{"formula": "fully H-terminated diamond(111), one H per top-layer C", "case": "O atom (in ClMoO2; bonded to Mo; one of 2 alike) of the adsorbed product of the step C-H* + MoO2Cl2 → C-MoO2Cl* + HCl, at a coverage of 1.14/nm²", "xc": "r2SCAN on r2SCAN+rVV10 geometries", "remark": "the product may have lower forms", "Bader charge on O in the ground state [e]": -0.79}
{"formula": "zinc-blende AlAs", "sg": "F-43m", "case": "O on As's site next to Si on Al's site, charge 0, atom: O with 3 Al at 1.89 Å, part of the defect", "xc": "r2SCAN", "ground-state Bader charge of O [e]": -1.75}
{"formula": "baddeleyite (zirconia)", "case": "Ti(Zr)-Vac(O) associate, q = +2, 3-fold coordinated O site, host O–Zr bond lengths 2.05–2.16 Å", "xc": "r2SCAN", "Bader charge of one O atom 3.0 Å from the defect center [e]": -1.30, "Bader charge of one O atom 3.2 Å from the defect center [e]": -1.31, "mean net Bader charge of 2 oxygen atoms located 3.3 Å from the center of the defect (algebraically lower of 2 site types there) [e]": -1.37, "Bader charge of one O atom 3.3 Å from the defect center (higher value of the 2 types at that distance) [e]": -1.31, "Bader charge of one Zr atom 3.3 Å from the defect center [e]": 2.63, "Zr Bader charge averaged over 2 atoms located 3.8 Å from the center of the defect [e]": 2.67}
{"formula": "ordered Hf0.5Zr0.5O2", "sg": "No. 7", "case": "Pt(Hf) center, polar orthorhombic phase, Hf and Zr in alternate (001) planes, charge -4, atom: O with 1 Pt at 2.03 Å, 2 Zr at 2.06 to 2.57 Å, 1 Hf at 2.10 Å and 2 O at 2.52 to 2.53 Å, 2.0 Å from the defect", "xc": "r2SCAN", "ground-state Bader charge of O [e]": -1.20, "Bader charge difference Δq of O (defective minus pristine crystal) [e]": 0.12}
{"formula": "bare monoclinic HfO2(-111)", "case": "surface O atom (bonded to 2 Hf, and to Nb of the adsorbate; 0.2 Å above the adsorbate-free surface's top heavy atom) beside reacted NbCl5 (split into Cl4Nb (on Hf and O) and Cl (on Hf)), coverage 0.76 per nm²", "xc": "r2SCAN on r2SCAN+rVV10 geometries", "remark": "other products may be lower", "Bader charge on O in the ground state [e]": -1.09, "Bader charge of O with the core hole (hole charge included) [e]": -0.72}
{"formula": "OH-terminated α-cristobalite SiO2(101) bearing 4.9 single Si–OH groups per square nanometer", "case": "surface O atom (bonded to Si, and to Sb of the adsorbate; 0.4 Å below the adsorbate-free surface's top heavy atom) beside the adsorbed product of the step O-Sb(NMe2)2* + H2S → O-Sb(NMe2)(SH)* + HNMe2 (earlier: Sb(NMe2)3 binds at O-H and loses NMe2 as HNMe2), at a coverage of 0.61/nm²", "xc": "r2SCAN on r2SCAN+rVV10 geometries", "remark": "the product may have lower forms; less sure, as electrons probably drifted into a level that the hole pulls down", "Bader charge of O with the core hole (hole charge included) [e]": -0.86}
{"formula": "(2×1)-reconstructed Ge(100) surface with one Ge–OH and one Ge–H per dimer, all Ge–OH on the same side of the row", "case": "surface O atom (bonded to H, and to B of the adsorbate; donating an H bond to O; 0.5 Å above the adsorbate-free surface's top heavy atom) beside reacted BCl3 (split into BCl2HO (with OH from the slab, with no bond to the surface) and Cl (on Ge)), at a coverage of 0.78/nm²", "xc": "r2SCAN on r2SCAN+rVV10 geometries", "remark": "other products may be lower", "Bader charge on O in the ground state [e]": -1.49, "Bader charge of O with the core hole (hole charge included) [e]": -0.98}
{"formula": "bare Pd(111)", "case": "O atom (bonded to C, and to Pd of the surface) of intact adsorbed Mo(CO)6, coverage 0.95 per nm²", "xc": "r2SCAN on r2SCAN+rVV10 geometries", "remark": "at best metastable, as a reacted form is lower", "Bader charge on O in the ground state [e]": -1.12, "Bader charge of O with the core hole (hole charge included) [e]": -0.76, "number of electrons gained by the adsorbate on core-hole formation from Bader analysis, which overestimates the charge transfer": 0.86}
{"formula": "amorphous Al2O3 film between (111)-oriented platinum electrodes", "case": "O atom (bonded to 3 Al at 1.84 to 2.27 Å and 1 Pt at 2.12 Å; 2.5 Å into the amorphous Al2O3 from the electrode's outer plane) in a stack", "xc": "r2SCAN", "remark": "one small model of the interface", "Bader charge on O in the ground state [e]": -1.44, "number of extra electrons on the core-ionised atom in bands within approximately 1 eV of the Fermi level": -0.02}
{"formula": "monoclinic gallium oxide", "case": "Be(Ga)-Si(Ga) associate, q = 0, 4-fold coordinated Ga site, host Ga–O bond lengths 1.84–1.87 Å", "xc": "r2SCAN", "q_Bader(O) for one atom 3.0 Å from the defect center (lower of 2 distinct values at this distance) [e]": -1.47, "Bader charge of one O atom 3.0 Å from the defect center (higher value of the 2 types at that distance) [e]": -1.40, "Bader charge of one Ga atom 3.5 Å from the defect center [e]": 1.99, "Ga Bader charge averaged over 2 atoms located 4.1 Å from the center of the defect [e]": 1.98, "Ga Bader charge averaged over 2 atoms located 4.2 Å from the center of the defect [e]": 2.00, "Bader charge of one Ga atom 4.4 Å from the defect center [e]": 1.91}
{"formula": "Ir(111)-(2×2)-O (θ = 1/4, fcc sites)", "case": "surface O atom (bonded to Ir, and to Ti of the adsorbate; 0.8 Å above the adsorbate-free surface's top heavy atom) beside reacted TiI4 (split into I3Ti (on Ir and O) and I (on Ir)), at a coverage of 0.98/nm²", "xc": "r2SCAN on r2SCAN+rVV10 geometries", "remark": "other products may be lower", "Bader charge on O in the ground state [e]": -0.92, "Bader charge of O with the core hole (hole charge included) [e]": -0.65}
{"formula": "adsorbate-free In2O3(111) in the bixbyite structure", "case": "O atom (bonded to Mo) of intact adsorbed MoO2Cl2, at a coverage of 0.56/nm²", "xc": "r2SCAN on r2SCAN+rVV10 geometries", "remark": "at best metastable, as a reacted form is lower; less sure, as electrons probably drifted into a level that the hole pulls down", "Bader charge of O with the core hole (hole charge included) [e]": -0.49, "number of electrons gained by the adsorbate on core-hole formation from Bader analysis, which overestimates the charge transfer": 0.36}
{"formula": "A-type lanthanum oxide", "case": "N(O)-Zr(La) associate, charge 0, on the O site with 4 La at 2.37 to 2.45 Å, atom: O with 1 Zr at 2.05 Å and 3 La at 2.46 to 2.61 Å, 2.0 Å from the defect", "xc": "r2SCAN", "ground-state Bader charge of O [e]": -1.37, "Bader charge difference Δq of O (defective minus pristine crystal) [e]": -0.01}
{"formula": "a-Si3N4 with 4.3 NH2 sites and 4.3 NH sites per nm² of surface", "case": "O atom (in a molecule with no bond to the surface; bonded to H and C; donating an H bond to O) of intact adsorbed hexafluoroacetylacetone (enol), at a coverage of 0.86/nm²", "xc": "r2SCAN on r2SCAN+rVV10 geometries", "remark": "one small patch, and a learned potential made the glass; the surface is metastable, as it has a lower form; at best metastable, as a reacted form is lower; less sure, as electrons probably drifted into a level that the hole pulls down; a charge-transfer final state, so the main line may lie higher", "Bader charge of O with the core hole (hole charge included) [e]": -0.80, "number of electrons gained by the adsorbate on core-hole formation from Bader analysis, which overestimates the charge transfer": 0.44}
{"formula": "pristine Co(0001)", "case": "O atom (in CO; bonded to C) of reacted COS (split into CO (on Co) and S (on Co)), at a coverage of 1.19/nm²", "xc": "r2SCAN on r2SCAN+rVV10 geometries", "remark": "other products may be lower", "Bader charge on O in the ground state [e]": -1.07, "Bader charge of O with the core hole (hole charge included) [e]": -0.71, "site-resolved O spin moment in the electronic ground state [μ_B]": -0.11, "O local magnetic moment (spin part, with core hole) [μ_B]": -0.04, "number of electrons gained by the adsorbate on core-hole formation from Bader analysis, which overestimates the charge transfer": 0.93}
{"formula": "zircon-type ZrSiO4", "case": "N(O)-Vac(O) associate, defect charge of -1", "xc": "r2SCAN", "Bader charge of one O atom 3.2 Å from the defect center [e]": -1.47, "O Bader charge averaged over 2 atoms located 3.3 Å from the center of the defect [e]": -1.50, "O Bader charge averaged over 2 atoms located 3.8 Å from the center of the defect [e]": -1.47, "O Bader charge averaged over 2 atoms located 4.0 Å from the center of the defect [e]": -1.49}
{"formula": "bare GaN (10-10) substrate", "case": "O atom (in O4Ru; bonded to Ru, and to N of the surface) of reacted RuO4 (split into O3Ru (on Ga and N) and O (on Ga)), at a coverage of 1.01/nm²", "xc": "r2SCAN on r2SCAN+rVV10 geometries", "remark": "other products may be lower; less sure, as electrons probably drifted into a level that the hole pulls down", "Bader charge of O with the core hole (hole charge included) [e]": -0.41, "number of electrons gained by the adsorbate on core-hole formation from Bader analysis, which overestimates the charge transfer": 0.63}
{"formula": "bare θ-TaN(0001), ending in Ta", "case": "O atom (in CH2O; bonded to H and C, and to Ta of the surface) of reacted HCOOH (split into CH2O (on Ta) and O (on Ta)), coverage 1.12 per nm²", "xc": "r2SCAN on r2SCAN+rVV10 geometries", "remark": "the surface is metastable, as it has a lower form; other products may be lower", "Bader charge on O in the ground state [e]": -1.17, "Bader charge of O with the core hole (hole charge included) [e]": -0.84, "number of electrons gained by the adsorbate on core-hole formation from Bader analysis, which overestimates the charge transfer": 0.73}
{"formula": "cubic yttrium oxide", "case": "Ge(Y)-H(i) associate, charge 0, on the Y site with 6 O at 2.28 Å, atom: O with 1 H at 1.00 Å and 3 Y at 2.27 to 2.39 Å, 1.0 Å from the defect", "xc": "r2SCAN", "ground-state Bader charge of O [e]": -1.40, "Bader charge difference Δq of O (defective minus pristine crystal) [e]": 0.07}
{"formula": "alpha-alumina", "case": "Ga(Al)-Zr(Al) associate, charge +1, atom: O with 2 Al at 1.87 to 1.88 Å, 1 Ga at 2.10 Å and 1 Zr at 2.14 Å, 2.1 Å from the defect", "xc": "r2SCAN", "ground-state Bader charge of O [e]": -1.53, "Bader charge difference Δq of O (defective minus pristine crystal) [e]": 0.15}
{"formula": "hydroxylated wurtzite ZnO(0001) with a bridging OH density of 5.6 × 10¹⁴ cm⁻²", "case": "surface O atom (bonded to H and Zn, and to Al of the adsorbate; 0.7 Å above the adsorbate-free surface's top heavy atom) beside reacted AlMe3 (split into C2H6Al (on O) and CH3 (on Zn)), at a coverage of 0.92/nm²", "xc": "r2SCAN on r2SCAN+rVV10 geometries", "remark": "the slab has an unscreened polarization field; other products may be lower", "Bader charge on O in the ground state [e]": -1.44, "Bader charge of O with the core hole (hole charge included) [e]": -0.88}
{"formula": "(111)-oriented TiN with O on every N site of the next growth layer and H attached to one of every three such O atoms", "case": "surface O atom (bonded to 3 Ti; 0.1 Å below the adsorbate-free surface's top heavy atom) beside reacted CF2 (turned into CHF2 (with H from the slab, on O)), at a coverage of 1.08/nm²", "xc": "r2SCAN on r2SCAN+rVV10 geometries", "remark": "an idealized termination; other products may be lower", "Bader charge on O in the ground state [e]": -1.21, "Bader charge of O with the core hole (hole charge included) [e]": -0.80}
{"formula": "C-type scandium oxide", "case": "Zr(Sc) center, charge +1, on the Sc site with 6 O at 2.08 to 2.16 Å, atom: O with 1 Zr at 2.08 Å and 3 Sc at 2.12 to 2.20 Å, 2.1 Å from the defect", "xc": "r2SCAN", "ground-state Bader charge of O [e]": -1.37, "Bader charge difference Δq of O (defective minus pristine crystal) [e]": 0.01}
{"formula": "clean (101)-oriented anatase-type TiO2 surface", "case": "surface O atom (bonded to 3 Ti, and to Hf of the adsorbate; 0.8 Å below the adsorbate-free surface's top heavy atom) beside intact adsorbed HfCl4, at a coverage of 0.86/nm²", "xc": "r2SCAN on r2SCAN+rVV10 geometries", "Bader charge on O in the ground state [e]": -1.21, "Bader charge of O with the core hole (hole charge included) [e]": -0.79}